Calculated properties

We ran HSE06-D3(BJ)//r2SCAN+rVV10 on the reaction C3H7O* + H2O → iPrOH + OH* at a full inhibitor layer of isopropanol (bound by iPrOH + OH* → C3H7O* + H2O; 5.0 per nm²) on amorphous HfO2 with 6.7 OH per nm² (1.19 nm² cell) (remark: r2SCAN+rVV10 missed its lab check on layers' densities and losses; one patch of a glass that a learned potential made; other bonds change too; the product isn't quite the equation's) and found that its ΔE, separated reactants → separated products is 0.15 eV.